Computed values

Crystal	Symmetry	Case	Theory	Remark	Result
wurtzite beryllia	P63mc, #186	oxygen vacancy defect complexed with a substitutional fluorine impurity at the oxygen site (Vac_O–F_O), charge +1, atom: Be with 2 O at 1.60 Å and 1 F at 2.09 Å, 1.4 Å from the defect	r2SCAN	-	QTAIM atomic charge of Be in the ground state 0.37 e; defect-induced change in the Bader charge on beryllium -1.35 e
niobium metal (Nb)	Im-3m, #229	Be substituting for Nb at the unstable stacking fault for 1/2[1-11] slip on (110)	r2SCAN	-	QTAIM charge of Be in the site adjacent to the fault plane -0.14 e; shortest interatomic distance from Be at the site adjacent to the fault plane (closest site) 2.653 Å; Q_Bader(Be), far from the fault -0.13 e; nearest-neighbor distance of Be far from the fault 2.804 Å; relaxation volume at a bulk-like site far from the fault plane -7.2 Å3
beryllium interstitial in amorphous Si3N4	-	charge 0, mean over cells	r2SCAN	a learned potential made the glass	Be Bader charge, transition-state configuration of migration 1.71 e; net spin moment at the transition state of migration 0 μB; distance between Be and the closest neighboring atom in the activated state of migration 1.62 Å; E_strain(TS) of the amorphous host, migration 5.22 eV
gallium(III) antimonide (GaSb)	F-43m, #216	beryllium replacing gallium at the intrinsic stacking fault on the (111) plane, charge -1	r2SCAN	-	QTAIM charge of Be in the site adjacent to the fault plane 1.47 e; shortest interatomic distance from Be at the site adjacent to the fault plane (closest site) 2.485 Å; Q_Bader(Be), far from the fault 1.47 e; nearest-neighbor distance of Be far from the fault 2.483 Å